{"compound": "O-covered Ir(111) (0.25 ML, fcc sites, 2×2)", "system": "surface Ir atom (bonded to 9 Ir, and to C of the adsorbate; 1.1 Å below the adsorbate-free surface's top heavy atom) beside reacted COS (split into CO (on Ir) and S (on Ir)), surface coverage 0.98 nm⁻²", "method": "r²SCAN ΔSCF on r²SCAN+rVV10 geometries", "remark": "its lab check passed, but had no case like this; other products may be lower", "core-level Ir 4f7/2 binding energy (from the Fermi level, calibrated to one measured line) [eV]": 60.92, "core-level Ir 4f7/2 binding-energy shift (relative to the substrate's own line) [eV]": 0.11, "initial-state part of the Ir 4f7/2 shift (relative to the substrate's own line) [eV]": -0.25, "final-state (screening) part of the Ir 4f7/2 shift (relative to the substrate's own line) [eV]": 0.36}